hydrogen-doped R3m InGaZnO4 with a dopant concentration of 3.1×10²¹ cm⁻³ (6.25% of the oxygen sites), crystal with Ga and Zn in separate layers, periodic array of neutral dopants, site beside 1 Ga and 3 Zn, at the undoped r2SCAN lattice, no spin-orbit coupling by HSE06 on r²SCAN geometries (remark: this method missed its lab check) => calculated ΔE_g (undoped host, same electron density, jellium background) -0.244 eV, blue shift of the absorption edge of the undoped host at the same electron concentration in jellium 1.878 eV, optical mass of the pristine host at the same free-electron density with compensating jellium 0.610 mₑ, unscreened plasma frequency of the undoped host with the same number of electrons in a jellium background 2.63 eV